DFT results

Within DFT (r2SCAN), Ti2WB2 (P4/mbm) is found to have an intraband plasma energy at the r2SCAN level of 5.20 eV, a r2SCAN resistivity of a square wire of width 8 nm at 300 K of 14.4 uOhm cm, a r2SCAN electron-phonon resistivity at 77 K in the Ziman approximation of 0.85 uOhm cm, a r2SCAN Drude scattering time τ at 300 K of 14.8 fs, a temperature coefficient of resistivity (TCR) due to electron-phonon scattering at 300 K, calculated with r2SCAN of 0.443 % per K and a ρ_max/ρ_min over crystal directions of 2.24.
Al3 Ni2 Sc5 (Cmcm, no. 63) was studied in phonons alone in PBEsol, at 300 K, where its electron λ_mfp(300 K) equals 2.8 nm.
La1 Sc3 Te6 (C2, no. 5) (temperature: 300) was studied in Boltzmann equation in r2SCAN, where its BTE-calculated mean phonon thermal conductivity κph at 300 K using the r²SCAN functional equals 1.60 W m⁻¹ K⁻¹, its lowest directional κL at 300 K (r2SCAN) equals 1.05 W m⁻¹ K⁻¹, its ratio of maximum to minimum directional lattice thermal conductivity at 300 K from the Boltzmann transport equation with the r2SCAN functional equals 1.84, its mean relative phonon linewidth at 300 K (BTE, r2SCAN) equals 3.37 % and its fraction of the phonon thermal conductivity carried by interband tunneling at 300 K (r2SCAN BTE) equals 10.91 %.
Within the bands' velocities (r2SCAN, with PBEsol's spin-orbit correction), YThN2 (P4/mmm) is found to have an unscreened plasma frequency (r2SCAN, spin-orbit corrected where applicable) of 5.51 eV.